K$_{2}$ZnBr$_{3}$Cl (P2$_{1}$/m) by r2SCAN+rVV10 → electron effective mass m$_{e}$* along the b direction 0.38 m_0, electron effective mass m$_{e}$* at 8° to [10$\bar{1}$] 0.42 m_0, effective electron mass at 21° to the a* axis 0.45 m_0
Ho$_{2}$HgO$_{4}$ (C2/m) by r²SCAN → conduction-band effective mass at 15° from the a axis 0.76 m_0, electron effective mass m$_{e}$* along the b direction 1.2 m_0, electron effective mass in a direction tilted 15 degrees from the perpendicular to the ab plane 3.4 m_0
C$_{11}$H$_{13}$N$_{5}$O$_{6}$ (P$\bar{1}$) by r2SCAN+rVV10 → conduction-band effective mass at 5° from the a axis 3.8 m_0, m$_{e}$* at 5° from the (010) plane normal 9.6 m_0, electron effective mass in a direction tilted 3 degrees from the perpendicular to the ab plane 48 m_0
NaCuSnS$_{3}$ (P2$_{1}$/m) by r²SCAN → electron effective mass m$_{e}$* along the b direction 0.23 m_0, conduction-band effective mass at 19° from the a axis 2.4 m_0, electron effective mass in a direction tilted 19 degrees from the perpendicular to the ab plane 3.1 m_0
Ca$_{4}$BiNSe (Cmcm) by r2SCAN+rVV10 → electron effective mass along c 0.27 m_0, effective mass of electrons along the crystallographic a axis 0.30 m_0, electron effective mass m$_{e}$* along the b direction 1.1 m_0
BaCa$_{2}$Y$_{6}$O$_{12}$ (P$\bar{6}$) by r²SCAN → ab-plane effective electron mass 4.0 m_0, electron effective mass along c 0.29 m_0
manganese monotelluride (P2$_{1}$/m) by r2SCAN+rVV10 → electron effective mass m$_{e}$* along the b direction 1.3 m_0, electron effective mass m$_{e}$* at 21° to [101] 2.4 m_0, electron effective mass m$_{e}$* at 2° to [10$\bar{1}$] 4.0 m_0
KCuCl$_{2}$F (I4/mcm) by r²SCAN → ab-plane effective electron mass 5.9 m_0, electron effective mass along c 1.2 m_0
B<sub>7</sub>H<sub>8</sub>O<sub>16</sub>Sm (P-1) by r2SCAN+rVV10 → electron effective mass m$_{e}$* at 9° to [1$\bar{1}$0] 3.5 m_0, electron effective mass m$_{e}$* at 30° to [110] 5.1 m_0, electron effective mass m$_{e}$* at 14° to [11$\bar{1}$] 8.1 m_0
C$_{11}$H$_{20}$AuClN$_{4}$O (P$\bar{1}$) by r2SCAN+rVV10 → effective mass of electrons along the crystallographic a axis 0.55 m_0, electron effective mass m$_{e}$* at 8° to [011] 7.2 m_0
NaVTeO6 (P-31c) by r²SCAN → ab-plane effective electron mass 0.79 m_0
Ag$_{2}$PbGeS$_{4}$ (Ama2) by r²SCAN → effective mass of electrons along the crystallographic a axis 0.27 m_0, electron effective mass m$_{e}$* along the b direction 0.84 m_0, electron effective mass along c 2.0 m_0